* otherwise hydrogen-terminated Ge(111) surface, reaction F* + H* → HF(g) (recombinative desorption) at two neighbouring top atoms (Ge-F and Sn-H), 1.25 nm² slab cell: transition-state theory on rev-vdW-DF2//r²SCAN+rVV10 (remark: r2SCAN+rVV10 missed its lab check on barriers) log10 k (k in s⁻¹) at 300 °C 2.3, log10 k (k in s⁻¹) at 400 °C 3.9, log10 k (k in s⁻¹) at 500 °C 5.1
* β-Si3N4(10-10) with 4.5 NH2 and 4.5 NH per nm², etch step (*N)3Si(NH2) + HCl(g) → (*N)3SiCl + NH3(g) (HCl replacing NH2), 1.32 nm² cell: transition-state theory on RPBE//r²SCAN+rVV10 (remark: r2SCAN+rVV10 missed its lab check on barriers; a higher saddle may lie on the way; a lower path may exist; a proton is already shared or passed in the adsorbed state; the saddle covers only a later part of the step) decadic logarithm of the barrier-crossing rate constant in s⁻¹ from the adsorbed state at 25 °C -11.9, decadic logarithm of the barrier-crossing rate constant in s⁻¹ from the adsorbed state at 250 °C -1.4, decadic logarithm of the barrier-crossing rate constant in s⁻¹ from the adsorbed state at 600 °C 4.2
* Si(100)-(2×1), with one H on each dimer atom, etch step (*Si)Si(OH)3 + H2O(g) + H2O(g) → *SiH + H2O(g) + Si(OH)4(g) (H2O breaking the last Si-Si back bond, with a second H2O as the proton's relay; once the site has reacted with 2 H2O), 1.18 nm² cell: transition-state theory on RPBE//r²SCAN+rVV10 (remark: r2SCAN+rVV10 missed its lab check on barriers; a higher saddle may lie on the way; the saddle may be that of another motion) common logarithm of the elementary-step rate constant in s⁻¹ at 25 °C, referenced to the adsorbed state -6.9, common logarithm of the elementary-step rate constant in s⁻¹ at 250 °C, referenced to the adsorbed state 1.3, common logarithm of the elementary-step rate constant in s⁻¹ at 600 °C, referenced to the adsorbed state 5.7
* α-cristobalite SiO2(101) with a single-silanol surface concentration of 4.9 × 10¹⁴ cm⁻², reaction O-SiI3* + H2O → O-SiI2(OH)* + HI (co-reactant's ligand exchange; following O-H* + SiI4 → O-SiI3* + HI; the grafted Si is bonded to one O of the surface), periodic cell with a 1.63 nm² cross section: transition-state theory on RPBE//r²SCAN+rVV10 (remark: r2SCAN+rVV10 missed its lab check on barriers) decadic logarithm of the unimolecular rate constant (s⁻¹) for reaction of the adsorbed complex at 300 °C 2.6, decadic logarithm of the unimolecular rate constant (s⁻¹) for reaction of the adsorbed complex at 400 °C 3.9